Computed values

Compound, Symmetry, System, Method, Result
YTaSb, P4/nmm, -, r2SCAN, "resistivity times mean free path, ρλ (along c) 32.29 10⁻¹⁶ Ω m²"
ZrNbV₄, "F4̄3m, cubic", -0.5% uniaxial deformation along [111], r2SCAN, lowest optical phonon at the zone centre (negative if imaginary) 154.1 cm⁻¹
magnesium metastannate, "R32, rhombohedral", -, PBEsol, shear modulus (Hill average) 80.34 GPa; Young's modulus (Hill average) 206.2 GPa; elastic constant C11 275.7 GPa; elastic constant C12 117.7 GPa; elastic constant C13 95.63 GPa
TlPS₂Se₂, "P1, triclinic", -, LDA, computed band gap 0.79 eV